Calculated properties

## orthorhombic In3GaP2As2 (Amm2)
CAM-B3LYP results
calculated band gap: 3.26 eV

## trigonal Cd5MgSTe5 (P3m1)
TM results
calculated band gap: 0.70 eV

## rhombohedral CaB2SiO6 (R-3), (11-20)-plane biaxial strain: -1%
HSE06 results
calculated band gap: 7.87 eV

## trigonal Ba3GeSn2O9 (P-3m1), fixed Ba3PbSn2O9 cell
HSE06 results
remark: doubtful
calculated band gap: 0.94 eV

## rhombohedral CdPbF6 (R-3), under biaxial strain of +3% in the (0001) plane, other dimensions fixed
DD-RSH-CAM results
calculated band gap: 7.56 eV

## trigonal Pb2SnS2Se (P3m1)
HSE06 results
calculated band gap: 0.45 eV

## trigonal In6P3AsSb2 (P3m1), [1-100] axis strained uniaxially by -1.5%
HISS results
calculated band gap: 0.30 eV

## monoclinic NaAlSe2 (C2), [010] axis strained uniaxially by -2.4%
LMBJ results
calculated band gap: 4.74 eV

## WPt2 (Immm), at 8 GPa
PBEsol results
calculated band gap: 0.00 eV

## tetragonal Ag4SnSb (P4/mmm), (110)-plane biaxial strain: +1.5%
PBEsol results
calculated band gap: 0.00 eV

## tetragonal HgCd2ZnTe4 (I-4)
HISS+SOC results
calculated band gap: 1.22 eV

## cubic Rb2PtF6 (Fm-3m)
PBEsol results
calculated band gap: 2.70 eV

## chalcopyrite CuTlSe2
SOGGA11-X results
calculated band gap: 1.33 eV

## BaSiP2O8 (C2/m), -1% uniaxial strain along [010]
B3LYP results
calculated band gap: 7.69 eV

## tetragonal Pb2CuAuO4 (P4/mmm)
HSE06 results
calculated band gap: 0.00 eV

## rhombohedral KLa2FeO6 (R-3)
r2SCANh results
calculated band gap: 2.37 eV